Simulation summary

Crystal; Symmetry; Functional; ρ(300 K) for 8 nm × 8 nm wire from r2SCAN [micro-ohm cm]
cubic Y₃Se₄; Pm-3m; r2SCAN; 49.5